Q: What does DFT-r2SCAN give for SrAl2ThO6 (P4/mmm, no. 123)?
A: The density is 7.29 g/cm³, the energy above competing phases is 41 meV/atom and the cohesive energy is 6.74 eV/atom.

Task: estimate the r2SCAN+U result for Mg3MnO4 (I4/mmm, no. 139).
Answer: density 4.06 g/cm³ and energy above competing phases 24 meV/atom

Q: What does DFT-r2SCAN give for CsSc7Ir4Pt4Al3Te2 (Pmmm, no. 47)?
A: The density is 9.03 g/cm³, the energy above competing phases is 61 meV/atom, the cohesive energy is 5.73 eV/atom and the states at Fermi level is 0.24 per eV per atom.

Q: What does r2SCAN+rVV10 give for La2BiO2 (Cmcm, no. 63)?
A: The density is 7.38 g/cm³, the energy above competing phases is -89 meV/atom and the cohesive energy is 6.30 eV/atom.